Computed values

ωB97M-V//r2SCAN+rVV10 run on Si(100)-(2×1), with one Cl on each dimer atom, reaction Cl* + SiH4 → H* + SiH3Cl, 1.18 nm² cell (remark: not checked against measurements) finished: reaction energy (from the separated reactants to the separated products) = -0.02 eV
rev-vdW-DF2//r2SCAN+rVV10 run on amorphous Si3N4 functionalized with NH2 (4.3/nm²) and NH (4.3/nm²), etch step (*N)2(*NH)SiF + HF(g) + H2O(g) → (*N)(*NH)SiF2 + *NH + H2O(g) (HF breaking the Si-N back bond (to *N), with H2O as the proton's relay), at the Si that starts bonded to F at 1.61, N at 1.70, N at 1.78 and N at 1.82 Å, whose 1.78 Å bond breaks, 1.16 nm² cell (remark: not checked against measurements; its edge-sharing tetrahedra may be unusually reactive; one patch of a glass that a learned potential made; one site of one small amorphous model; the surface is metastable, as it has a lower form) finished: reaction energy (from the separated reactants to the separated products) = -0.99 eV, reaction energy (from the separated reactants to the adsorbed products, before desorption) = -1.52 eV
r2SCAN+rVV10 run on amorphous SiO2 with a methylated surface, used as a model of SiOCH, having 2.8 Si-CH3 and 1.4 OH per square nanometer, reaction O-H* + SiH2I2 → O-SiHI2* + H2, 1.45 nm² cell (remark: not checked against measurements; one patch of a glass that a learned potential made; the slab may have a lower form) finished: reaction energy (from the separated reactants to the adsorbed products) = -1.34 eV, reaction energy (from the separated reactants to the separated products) = -1.30 eV, desorption energy of the gaseous product = 0.03 eV
RPBE//r2SCAN+rVV10 run on NiAl(110) with 4.3 Cl per nm² on its terrace, etch step *NiCl + *Cl → NiCl2(g) (the Ni is an adatom, and takes Cl from the terrace), 0.92 nm² cell (remark: not checked against measurements; the product is barely a minimum) finished: reaction energy (to the adsorbed products, before desorption) = 0.21 eV
RPBE//rev-vdW-DF2 run on CCCC* → 2 C2* on Al/Ir-terminated IrAl(110) (remark: not checked against measurements) finished: reaction energy (each species adsorbed separately) = -0.59 eV
rev-vdW-DF2 run on SiF2* → SiF* + F* on Ir(111) (remark: not checked against measurements) finished: reaction energy (each species adsorbed separately) = 1.19 eV
optB88-vdW//rev-vdW-DF2 run on reaction Ru(dmbd)(CO)3* + O* → Ru(CO)3* + CH3C(CH2)C(CH3)CH2O* on Ru(10-15), dmbd: 2,3-dimethylbutadiene (remark: this method puts whole depositions too far uphill) finished: reaction energy (each species adsorbed separately) = -0.60 eV
r2SCAN+rVV10//rev-vdW-DF2 run on the reaction SiH2N(C(CH3)(NCH3))(CH3)* → SiHN(C(CH3)(NCH3))(CH3)* + H* on Si-terminated IrSi(011) (axes b < a < c) (remark: not checked against measurements) finished: reaction energy (each species adsorbed separately) = -0.52 eV
r2SCAN+rVV10//rev-vdW-DF2 run on *AlClF2 → *AlF2 + *Cl on the Al/Co-terminated CoAl(110) facet (remark: this method puts whole depositions too far uphill; the slab's lower magnetic state isn't used) finished: reaction energy (each species adsorbed separately) = -0.22 eV
RPBE//rev-vdW-DF2 run on the reaction Mo(NH2)I2* + H* → Mo(NH2)I* + HI* on Mo/N-terminated β-Mo2N(001) (remark: this method puts whole depositions too far uphill; the program warned about an electronic state) finished: reaction energy (each species adsorbed separately) = 1.61 eV
rev-vdW-DF2 run on cyclo[CH(CH2CH3)CH2CH2CH2CH2]* → cyclo[C(CH2CH3)CH2CH2CH2CH2]* + H* on Ni-terminated δ-Ni2Si(100) (axes b < a < c) (remark: not checked against measurements) finished: reaction energy (each species adsorbed separately) = 0.36 eV
rev-vdW-DF2 run on reaction star-C4* → CCC* + C* on Al-terminated γ-TiAl(110), star-C4: three bare carbon atoms around a fourth (remark: not checked against measurements) finished: reaction energy (each species adsorbed separately) = -0.39 eV